Calculated properties

compound & space group & theory & color coordinate L* & CIE a* & b* (CIELAB color) & CIELAB chroma C* \\
\hline
Ba2BiMnO6 & Fm-3m, No. 225 & r²SCAN+U & 60 & -4 & 17 & 17 \\
PdUSe3 & Pnma & r2SCAN & 70 & 0.00 & 4 & 4 \\
AgZr2 & C2/m, No. 12 & r2SCAN & 81 & 0.00 & 1 & 1 \\
AlGaZn2Zr2 & P-6m2, No. 187 & r2SCAN & 75 & 2 & 5 & 5 \\
As2BaRh & Fmm2, No. 42 & r2SCAN & 70 & -2 & 3 & 4 \\
IrSc3Zn2 & Cmmm, No. 65 & r2SCAN & 74 & 3 & 3 & 5 \\
In3Mg3Rh & P6_3/mmc, No. 194 & r2SCAN & 84 & 1 & -3 & 3 \\
Co2TiY & P4/mmm, No. 123 & r2SCAN & 78 & 0.00 & 0.00 & 0.00 \\
HfRu6Zr5 & Immm, No. 71 & r2SCAN & 76 & 2 & 2 & 3 \\
AsLa2Pd2Sb & P-6m2, No. 187 & r2SCAN & 73 & 3 & 7 & 8 \\
In3Ir2RhY3 & P-62m, No. 189 & r2SCAN & 74 & 0.00 & -6 & 6 \\
As2CuMg & Fmmm, No. 69 & r2SCAN & 67 & 2 & 1 & 2 \\